Simulation summary

In2GaSb3 [P-4m2] | DFT-PBEsol | average volume per atom: 33 A^3/atom
delafossite YCuO2 [R-3m], Ti-on-Y substitution, 1 in 7 | DFT-r2SCAN (remark: doubtful: the run may have ended in a false, metastable or unconverged electronic or spin state) | substitution energy E_sub: 2.6 eV
Cu2Te [Cmcm], neutral Cu vacancy (11-fold site), 36-atom cell, Te-rich | HSE06+D3(BJ) (remark: doubtful: it includes the strain energy of another functional's geometry) | formation enthalpy: 0.8 eV
francium scandium indium bromide (Fr2ScInBr6) [Fm-3m], Zn-on-In substitution, 1 in 4 | DFT-r2SCAN (remark: doubtful) | substitution energy E_sub: 1.4 eV